the reaction Ni(tmeda)Cl* → Ni(tmeda)* + Cl* on Al-terminated NiAl(100), tmeda: tetramethylethylenediamine / rev-vdW-DF2 / breaking Ni-Cl bond distance at the TS: 3.17 Å / ν‡ (magnitude of the imaginary frequency, fixed slab): 68 cm⁻¹ / q_ads(TS), net Bader charge: -2.17 e / zero-point vibrational energy correction to the forward reaction barrier: -0.01 eV